How well do first-principles methods describe Tl2MgF4 (I4/mmm)?

Lattice constant a: calculated: r2SCAN 4 Å | measured: 4.007 Å (K2NiF4 type)
Lattice constant c: calculated: r2SCAN 14.27 Å | measured: 14.22 Å (K2NiF4 type)